Simulation summary

crystal; system; functional; remark; activation energy of the defect's diffusivity (charge +1, 100 to 400 °C) [eV]; log10 of the diffusivity's Arrhenius prefactor in cm²/s (charge +1, 100 to 400 °C)
H_i defect in amorphous In-Al-Zn oxide, cation ratio In:Al:Zn = 3:1:2; N = 154 atoms, sample 5; DD-PBE0 + transition-state theory with r²SCAN prefactors; "a learned potential made the glass; the activation energy is too high, to judge by measurements on In-Ga-Zn oxides"; 1.16; -1.9
interstitial H in amorphous In-Ga-Zn oxide (In:Ga:Zn = 1:1:2); 162-atom sample no. 3; HSE06 (relaxed in HSE06) + transition-state theory with r²SCAN prefactors; "a learned potential made the glass; the activation energy is too high, to judge by measurements"; 0.91; -1.8
H_i defect in amorphous In-Ga-Mg oxide, cation ratio In:Ga:Mg = 1:1:1; N = 154 atoms, sample 4; DD-PBE0 + transition-state theory with r²SCAN prefactors; "a learned potential made the glass; the activation energy is too high, to judge by measurements on In-Ga-Zn oxides"; 1.45; -0.5
interstitial H in amorphous In-Ga-Zn oxide (In:Ga:Zn = 4:1:1); 174-atom sample no. 3; DD-PBE0 + transition-state theory with r²SCAN prefactors; "a learned potential made the glass; the activation energy is too high, to judge by measurements"; 1.13; -2.3